Computed values

HfO2 in P4/nbm by DFT-HSE06 -> calculated E_gap 5.8 eV; vs observed: HfO2 (phase not stated): band gap = 6.07 eV
Pb2O3, slab cut parallel to the (001) plane, about 9 Å thick, with Si for the outermost Pb by DFT-HSE06 -> calculated E_gap 0.7 eV